DFT-r2SCAN run on cubic ordered Mg0.25Zn1.75Si (P-43m, no. 215) (remark: doubtful) finished: density of states within about 0.4 eV of the Fermi energy = 0.204 states/eV per atom
DFT-r2SCAN run on tetragonal MgY3Ga2 (P4/mmm, no. 123) finished: density of states within about 0.4 eV of the Fermi energy = 0.595 states/eV per atom